Within PBEsol on HSE06 geometries, a pair made of a vacancy on the O sublattice and La at the Zr position (VO–LaZr) in monoclinic ZrO2 (charge -2, spin 1/2, on the O site with 3 Zr at a mean 2.09 Å, about C1 symmetry, nucleus: Zr with 6 O at 2.05 to 2.35 Å, 3.31 Å from the atom with the most spin) is found to have a local spin population from Voronoi analysis of 0.024 electrons.
Within HSE06, the Ru interstitial (Ru_{i}) in 4H-SiC (4H polytype, charge +1, spin 1/2, about Cs symmetry, nucleus: Si with 4 C at 1.78 to 2.01 Å and 1 Ru at 2.17 Å, 2.17 Å from the atom with the most spin, mean of 2 alike) is found to have a local spin population from Voronoi analysis of 0.034 electrons and a net p-electron spin within the atom's projector augmented-wave sphere of 0.018 electrons.